First-principles data

LAK on r2SCAN geometries gives an O atom (bonded to 2 In and 1 Ga; 2.13 Å from the defect) at interstitial H (charge +1; as a hydroxyl; nearest metals In at 2.6 Å, In at 2.6 Å, In at 2.7 Å, Ga at 2.8 Å and Ga at 2.8 Å) in low-density amorphous structure of InGaZnO4 at 5.53 grams per cubic centimetre (remark: such values missed their lab check; a learned potential made the glass; includes a lasting rearrangement of the glass) a C_Q (e²qQ/h) of ¹⁷O of 5.07 MHz.
LAK on r2SCAN geometries gives an O atom (bonded to 2 In and 1 Zn at 1.95 to 2.18 Å) in amorphous 1:1:2 indium-gallium-zinc oxide (defect-free, quenched sample 5) (remark: such values missed their lab check; a learned potential made the glass) a C_Q (e²qQ/h) of ¹⁷O of 4.37 MHz.
DFT-r2SCAN predicts that an O atom (bonded to 1 In, 1 Ga and 1 Zn at 1.85 to 2.08 Å) (the lower in coupling of 2 such) in amorphous 1:3:2 indium-gallium-zinc oxide (defect-free, quenched sample 4) (remark: such values missed their lab check; a learned potential made the glass) has a C_Q (e²qQ/h) of ¹⁷O of 4.12 MHz and a quadrupolar asymmetry parameter ηQ of 0.22.
LAK on r2SCAN geometries gives an O atom (bonded to 1 In and 3 Zn; 3.67 Å from the defect) at interstitial H (charge -1; as H on metal; nearest metals Zn at 1.7 Å, Zn at 1.8 Å, In at 2.2 Å, Zn at 3.3 Å and Zn at 3.3 Å) in amorphous In-Zn oxide (In:Zn = 1:1) (remark: such values missed their lab check; a learned potential made the glass; usually not the lowest form at this charge; includes a lasting rearrangement of the glass) a C_Q (e²qQ/h) of ¹⁷O of -2.04 MHz.
LAK on r2SCAN geometries predicts that an O atom (bonded to 2 In and 1 Ga; to 1 In, 1 Ga and 1 Zn without the defect; 3.16 Å from the defect) at an O vacancy (charge 0; the missing O was bonded to 1 In, 1 Ga and 1 Zn; nearest metals In at 1.4 Å, Zn at 1.9 Å, Zn at 2.7 Å, Ga at 3.1 Å and In at 3.4 Å) in amorphous 4:2:3 indium-gallium-zinc oxide (remark: such values missed their lab check; a learned potential made the glass) has a C_Q (e²qQ/h) of ¹⁷O of 5.00 MHz.
DFT-r2SCAN gives an O atom (bonded to 2 In and 1 Ga; 2.78 Å from the defect) at an O vacancy holding two H (charge +2; as one H on metal and a hydroxyl; the missing O was bonded to 3 In and 1 Zn; nearest metals In at 1.9 Å, In at 2.3 Å, Zn at 2.6 Å, In at 2.8 Å and In at 3.4 Å) in amorphous 10:1:1 indium-gallium-zinc oxide (remark: such values missed their lab check; a learned potential made the glass) a C_Q (e²qQ/h) of ¹⁷O of 3.98 MHz and a quadrupolar asymmetry parameter ηQ of 0.46.
DFT-r2SCAN gives an O atom (of a hydroxyl; neighbours Zn at 2.02 Å (which has 4 O), Zn at 2.09 Å (5 O), In at 2.17 Å (6 O); H at 0.996 Å; 1.0 Å from the defect) at interstitial H (charge +1; as a hydroxyl; nearest metals Zn at 2.4 Å, In at 2.6 Å, Zn at 2.6 Å, Ga at 2.7 Å and In at 2.8 Å) in amorphous 2:1:1 indium-gallium-zinc oxide (remark: such values missed their lab check; a learned potential made the glass; includes a lasting rearrangement of the glass) a C_Q (e²qQ/h) of ¹⁷O of -3.68 MHz and a quadrupolar asymmetry parameter ηQ of 0.43.
DFT-r2SCAN gives an O atom (bonded to 3 In and 1 Zn; 3.50 Å from the defect) at interstitial H (charge +1; as a hydroxyl; nearest metals In at 2.5 Å, In at 2.7 Å, In at 2.7 Å, Zn at 2.8 Å and Zn at 3.0 Å) in amorphous 5:1:6 indium-gallium-zinc oxide (remark: such values missed their lab check; a learned potential made the glass) a C_Q (e²qQ/h) of ¹⁷O of 2.25 MHz and a quadrupolar asymmetry parameter ηQ of 0.24.
HSE06 on r2SCAN geometries predicts that an O atom (bonded to 1 In and 3 Zn; 2.80 Å from the defect) at interstitial H (charge -1; as H on metal; nearest metals Zn at 1.7 Å, Zn at 1.7 Å, Zn at 2.6 Å, In at 3.0 Å and Zn at 3.1 Å) in a-InZnO (In:Zn = 1:3) (remark: such values missed their lab check; a learned potential made the glass; usually not the lowest form at this charge; includes a lasting rearrangement of the glass) has a C_Q (e²qQ/h) of ¹⁷O of 2.81 MHz.
DFT-r2SCAN predicts that an O atom (bonded to 3 In and 1 Zn; 3.11 Å from the defect) at an O vacancy holding one H (charge +1; as H on metal; the missing O was bonded to 1 In and 2 Zn; nearest metals In at 1.8 Å, Zn at 2.1 Å, Zn at 2.7 Å, In at 3.6 Å and In at 3.6 Å) in a-InZnO (In:Zn = 5:1) (remark: such values missed their lab check; a learned potential made the glass) has a C_Q (e²qQ/h) of ¹⁷O of -1.93 MHz and a quadrupolar asymmetry parameter ηQ of 0.56.
HSE06 on r2SCAN geometries predicts that an O atom (bonded to 3 In; 3.08 Å from the defect) at an O vacancy holding one H (charge +1; as H on metal; the missing O was bonded to 1 In and 2 Ga; nearest metals Ga at 2.1 Å, Ga at 2.5 Å, In at 3.1 Å, Ga at 3.2 Å and Ga at 3.6 Å) in a-InGaO (In:Ga = 2:1) (remark: such values missed their lab check; a learned potential made the glass) has a C_Q (e²qQ/h) of ¹⁷O of -2.44 MHz.
HSE06 on r2SCAN geometries gives an O atom (bonded to 4 In; 2.90 Å from the defect) at an O vacancy (charge +2; the missing O was bonded to 4 In; nearest metals In at 1.9 Å, In at 2.3 Å, In at 2.6 Å, In at 2.8 Å and In at 3.0 Å) in a-In2O3 (remark: such values missed their lab check; a learned potential made the glass) a C_Q (e²qQ/h) of ¹⁷O of -1.14 MHz.
DFT-r2SCAN gives an O atom (bonded to 1 Ga and 3 Zn; 3.29 Å from the defect) at an O vacancy (charge 0; the missing O was bonded to 1 In, 1 Ga and 1 Zn; nearest metals Ga at 1.4 Å, In at 1.8 Å, Zn at 2.5 Å, In at 3.5 Å and In at 3.5 Å) in amorphous 1:1:4 indium-gallium-zinc oxide (remark: such values missed their lab check; a learned potential made the glass) a C_Q (e²qQ/h) of ¹⁷O of -2.23 MHz and a quadrupolar asymmetry parameter ηQ of 0.14.
LAK on r2SCAN geometries predicts that an O atom (bonded to 3 In and 1 Zn; 3.91 Å from the defect) at interstitial H (charge +1; as a hydroxyl; nearest metals In at 2.5 Å, In at 2.5 Å, In at 3.0 Å, In at 3.0 Å and In at 3.0 Å) in amorphous 5:1:3 indium-gallium-zinc oxide (remark: such values missed their lab check; a learned potential made the glass) has a C_Q (e²qQ/h) of ¹⁷O of 1.19 MHz.
LAK on r2SCAN geometries predicts that an O atom (bonded to 4 In at 2.10 to 2.27 Å) in amorphous 4:1:1 indium-gallium-zinc oxide (defect-free, quenched sample 2) (remark: such values missed their lab check; a learned potential made the glass) has a C_Q (e²qQ/h) of ¹⁷O of 2.32 MHz.
LAK on r2SCAN geometries gives an O atom (bonded to 2 Ga and 1 Zn at 1.82 to 2.00 Å) in amorphous 1:2:1 indium-gallium-zinc oxide (defect-free, quenched sample 4) (remark: such values missed their lab check; a learned potential made the glass) a C_Q (e²qQ/h) of ¹⁷O of 4.78 MHz.
DFT-r2SCAN gives an O atom (bonded to 1 In and 3 Zn; 3.36 Å from the defect) at an O vacancy (charge +2; the missing O was bonded to 1 In and 2 Zn; nearest metals Zn at 2.2 Å, Zn at 2.3 Å, In at 2.4 Å, Zn at 3.1 Å and In at 3.1 Å) in amorphous 2:1:3 indium-gallium-zinc oxide (remark: such values missed their lab check; a learned potential made the glass) a C_Q (e²qQ/h) of ¹⁷O of -1.87 MHz and a quadrupolar asymmetry parameter ηQ of 0.35.
DFT-r2SCAN predicts that an O atom (bonded to 3 In and 1 Zn at 2.04 to 2.41 Å) in amorphous 3:1:2 indium-gallium-zinc oxide (defect-free, quenched sample 4) (remark: such values missed their lab check; a learned potential made the glass) has a C_Q (e²qQ/h) of ¹⁷O of 3.22 MHz and a quadrupolar asymmetry parameter ηQ of 0.57.
LAK on r2SCAN geometries predicts that an O atom (bonded to 1 In and 2 Ga; 2.30 Å from the defect) at an O vacancy (charge 0; the missing O was bonded to 1 In and 3 Ga; nearest metals Ga at 1.3 Å, In at 2.2 Å, Ga at 2.4 Å, Ga at 3.0 Å and In at 3.5 Å) in amorphous In-Ga oxide (In:Ga = 1:5) (remark: such values missed their lab check; a learned potential made the glass) has a C_Q (e²qQ/h) of ¹⁷O of 4.49 MHz.
DFT-r2SCAN predicts that an O atom (bonded to 2 In and 1 Ga at 1.82 to 2.18 Å) in amorphous 3:1:1 indium-gallium-zinc oxide (defect-free, quenched sample 3) (remark: such values missed their lab check; a learned potential made the glass) has a C_Q (e²qQ/h) of ¹⁷O of 3.62 MHz and a quadrupolar asymmetry parameter ηQ of 0.23.